Simulation summary

When InNiY (C2/m) is calculated with PET-OMat-S (machine-learned potential), the wavenumber of the lowest-lying optical phonon at the Brillouin zone centre (negative if imaginary) is 72.83 1/cm.
When Rb2ZnH4 (I4/mmm) is calculated with DFT (PBEsol), the wavenumber of the lowest-lying optical phonon at the Brillouin zone centre (negative if imaginary) is -168.3 1/cm.
When SbTlF6 (R-3) is calculated with AM05, the wavenumber of the lowest-lying optical phonon at the Brillouin zone centre (negative if imaginary) is 50.29 1/cm.
We ran MACE-MPA-0 (machine-learned potential) on PtCo6Rh (P4/mmm) and found that its wavenumber of the lowest-lying optical phonon at the Brillouin zone centre (negative if imaginary) is 99.75 1/cm.
We ran SevenNet-l3i5 (machine-learned potential) on HgKNO3Cl2 (P63/mmc) and found that its wavenumber of the lowest-lying optical phonon at the Brillouin zone centre (negative if imaginary) is -44.56 1/cm.
When Pd2Co5Fe3 (P3m1) is calculated with PET-OMat-S (machine-learned potential), the wavenumber of the lowest-lying optical phonon at the Brillouin zone centre (negative if imaginary) is 27.33 1/cm.
We ran PET-OMat-S (machine-learned potential) on Pt6CrY (P4/mmm) and found that its wavenumber of the lowest-lying optical phonon at the Brillouin zone centre (negative if imaginary) is 76.56 1/cm.
When Zn3N2 (R-3c) is calculated with DFT (PBEsol), the wavenumber of the lowest-lying optical phonon at the Brillouin zone centre (negative if imaginary) is 82.56 1/cm.
When La4PTe3 (Cmmm) is calculated with HSE06 hybrid DFT, the wavenumber of the lowest-lying optical phonon at the Brillouin zone centre (negative if imaginary) is 59.73 1/cm.
We ran PET-MAD-S 1.6 (machine-learned potential) on Lu3O4I (P4/mmm) and found that its wavenumber of the lowest-lying optical phonon at the Brillouin zone centre (negative if imaginary) is 34.80 1/cm.
When SnHfGe2O8 (C2/m) is calculated with MACE-MPA-0 (machine-learned potential), the wavenumber of the lowest-lying optical phonon at the Brillouin zone centre (negative if imaginary) is 95.74 1/cm.
When SrLa2Te2F4 (I4/mmm) is calculated with SevenNet-0+D3(BJ) (machine-learned potential), the wavenumber of the lowest-lying optical phonon at the Brillouin zone centre (negative if imaginary) is 52.78 1/cm.
When Fe3As (Pm-3n) is calculated with MACE-MPA-0 (machine-learned potential), the wavenumber of the lowest-lying optical phonon at the Brillouin zone centre (negative if imaginary) is 75.30 1/cm.
We ran DFT (PBEsol) on Ti3FeTe6 (R-3) and found that its wavenumber of the lowest-lying optical phonon at the Brillouin zone centre (negative if imaginary) is 98.82 1/cm.
When ZrSc2Ba3O9 (P-3m1) is calculated with MACE-MPA-0 (machine-learned potential), the wavenumber of the lowest-lying optical phonon at the Brillouin zone centre (negative if imaginary) is 76.35 1/cm.
When C15 ZrCo2 (Fd-3m) is calculated with HSE06 hybrid DFT, the wavenumber of the lowest-lying optical phonon at the Brillouin zone centre (negative if imaginary) is 88.90 1/cm.
We ran DFT (PBEsol) on UNa2O4 (I4/mmm) and found that its wavenumber of the lowest-lying optical phonon at the Brillouin zone centre (negative if imaginary) is -47.00 1/cm, its average high-frequency dielectric constant is 3.861, its n∞ (orientational average) is 1.965 and its refractive index difference ne − no is -0.296.
We ran r2SCAN meta-GGA on PbAu5Ge (P4/mmm) and found that its wavenumber of the lowest-lying optical phonon at the Brillouin zone centre (negative if imaginary) is 18.82 1/cm.
When LaAuAl (C2/m) is calculated with DFT (PBEsol), the wavenumber of the lowest-lying optical phonon at the Brillouin zone centre (negative if imaginary) is 48.68 1/cm.
We ran SevenNet-l3i5 (machine-learned potential) on RbBrF (I4/mmm) and found that its wavenumber of the lowest-lying optical phonon at the Brillouin zone centre (negative if imaginary) is 45.63 1/cm.
We ran HSE06+D3(BJ) on C10H2F4O2S (P-1) and found that its wavenumber of the lowest-lying optical phonon at the Brillouin zone centre (negative if imaginary) is 38.65 1/cm.
We ran DFT (PBEsol) on Ta2TiC (Cmmm) and found that its wavenumber of the lowest-lying optical phonon at the Brillouin zone centre (negative if imaginary) is 109.1 1/cm.
When W3BC3 (Imm2) is calculated with PET-OMat-S (machine-learned potential), the wavenumber of the lowest-lying optical phonon at the Brillouin zone centre (negative if imaginary) is -257.4 1/cm.
When Nd2InNO3 (I4mm) is calculated with MACE-MPA-0 (machine-learned potential), the wavenumber of the lowest-lying optical phonon at the Brillouin zone centre (negative if imaginary) is 45.37 1/cm.